CdLi2SiO4 (C2/m), +2.4% equibiaxial strain in (001) by PBE (remark: doubtful) -> hole effective mass m_h* harmonically averaged over directions 1.358 m₀
SnPtS4 (P-3m1) by r2SCAN+rVV10 -> hole effective mass m_h* harmonically averaged over directions 0.977 m₀
CuAuO (Cmme), at 1.5 gigapascals by LDA (remark: doubtful: the gap is so narrow that the bands may be inverted) -> hole effective mass m_h* harmonically averaged over directions 0.081 m₀
CaCdMg2Se4 (Cm), +2% equibiaxial strain in (001) by PBEsol -> hole effective mass m_h* harmonically averaged over directions 0.708 m₀, strain energy 3.177 meV per atom, avg. in-plane stress (+ = tension) 0.911 GPa
demicheleite-(Cl) (BiSCl) (Pnma) by r2SCAN+rVV10 -> hole effective mass m_h* harmonically averaged over directions 0.693 m₀
InGa2Al2Sb5 (Cm) by LDA -> hole effective mass m_h* harmonically averaged over directions 0.081 m₀
Sn2GeSiO8 (I-4) by vdW-DF-cx (remark: doubtful) -> hole effective mass m_h* harmonically averaged over directions 6.914 m₀
Ag6AsPS6 (R3), +2.4% strain along the [0001] axis, no transverse cell relaxation by PBEsol -> hole effective mass m_h* harmonically averaged over directions 0.544 m₀, strain energy 0.905 meV per atom, uniaxial normal stress (compression negative) 0.663 GPa
KO3Br (R3m), -3% equibiaxial strain in (0001) by GLLB-SC -> hole effective mass m_h* harmonically averaged over directions 1.390 m₀
Ga2HgS4 (Ama2) by PW91 -> hole effective mass m_h* harmonically averaged over directions 0.472 m₀
SnGeSiO6 (P2) by PBE (remark: doubtful) -> hole effective mass m_h* harmonically averaged over directions 2.894 m₀
Pb4HgSnS6 (P-3m1) by LDA -> hole effective mass m_h* harmonically averaged over directions 0.273 m₀
Al2GaIn3N6 (P3m1) by optB88-vdW -> hole effective mass m_h* harmonically averaged over directions 0.316 m₀
TaLi5O5 (C2/m) by rSCAN (remark: doubtful) -> hole effective mass m_h* harmonically averaged over directions 1.832 m₀
TaScO4 (Cmc2_1) by PBE (remark: doubtful) -> hole effective mass m_h* harmonically averaged over directions 1.505 m₀
Hf3ZrO8 (P-42m), -2% uniaxial strain along [001] by LDA (remark: doubtful) -> hole effective mass m_h* harmonically averaged over directions 1.528 m₀
Na3OI (Pm-3m) by PBE+D3 -> hole effective mass m_h* harmonically averaged over directions 1.258 m₀
spinel Rh2CdO4, using the ZnRh2O4 cell parameters by revPBE -> hole effective mass m_h* harmonically averaged over directions 2.346 m₀
AlGa6P2As5 (R3m) by LDA -> hole effective mass m_h* harmonically averaged over directions 0.131 m₀
MgCsF3 (Pm-3m), uniaxial [111] strain of -1.5% by WC -> hole effective mass m_h* harmonically averaged over directions 1.209 m₀
AlGa4As5 (I-4), -2.4% equibiaxial strain in (001) by PBEsol -> hole effective mass m_h* harmonically averaged over directions 0.113 m₀, avg. in-plane stress (+ = tension) -2.912 GPa
Sn3MgO4 (P4mm), at 0.5 gigapascals by rev-vdW-DF2 -> hole effective mass m_h* harmonically averaged over directions 0.969 m₀
GeSi7C8 (P3m1) by GFN1-xTB (tight binding) -> hole effective mass m_h* harmonically averaged over directions 0.999 m₀, VRH shear modulus G 132.0 GPa, modulus of elasticity (Hill average) 324.4 GPa, C11 389.7 GPa, C12 122.0 GPa
Cs2ScTlCl6 (Fm-3m) by LDA -> hole effective mass m_h* harmonically averaged over directions 0.589 m₀
PbZrBa2O6 (P4/mmm) by LDA (remark: doubtful) -> hole effective mass m_h* harmonically averaged over directions 1.107 m₀
MoWO6, two-dimensional structure, both in-plane lattice constants changed by +1% by PBEsol -> hole effective mass m_h* harmonically averaged over directions 1.209 m₀, strain energy 2.047 meV per atom, mean in-plane 2D stress (positive = tensile) 2.128 N/m
TaNS (C2/m) by r2SCAN -> hole effective mass m_h* harmonically averaged over directions 1.106 m₀
As, two-dimensional structure, ΔL/L_0 = +3% along the in-plane direction orthogonal to a shortest lattice vector, other dimensions clamped by PBEsol -> hole effective mass m_h* harmonically averaged over directions 0.062 m₀, strain energy 2.455 meV per atom, uniaxial membrane stress (negative in compression) 0.633 N/m
MoWS2Te2, two-dimensional structure by PBEsol -> hole effective mass m_h* harmonically averaged over directions 0.566 m₀
InScN2 (Pmm2), ε_biax = +1.5% in the (001) plane, all other strains zero by PBE (remark: doubtful) -> hole effective mass m_h* harmonically averaged over directions 0.491 m₀
Ge5SiN8 (I-4) by PBE (remark: doubtful) -> hole effective mass m_h* harmonically averaged over directions 1.460 m₀
rocksalt RbBr, -1% equibiaxial strain in (001) by PBEsol -> hole effective mass m_h* harmonically averaged over directions 1.292 m₀, strain energy 1.065 meV per atom, avg. in-plane stress (+ = tension) -0.398 GPa